DFT results

| Compound | System | Functional | Remark | Centre of the Zr d level in the conduction band measured from the top of the valence band [eV] | Offset from the valence band maximum to the low-energy edge of the zirconium d resonance in the conduction band [eV] | Highest energy of the Zr d manifold in the CB relative to the VB edge [eV] | Occupancy of the Zr d level in the conduction band [%] | Weight on the Zr site of the Zr d level in the CB [%] |
|---|---|---|---|---|---|---|---|---|
| Zr-doped Zn2SnO4 (P4122), 12.5% Zr_Zn, 3.1×10²¹ cm⁻³ | periodic array of neutral dopants, site beside 4 O, at the undoped r2SCAN lattice, site symmetry 1, no spin-orbit coupling | r²SCAN | not checked against measurements; the host is distorted throughout the cell; another form is close in energy, and other methods may prefer it | 5.59 | 4.03 | 8.51 | 0.0 | 44 |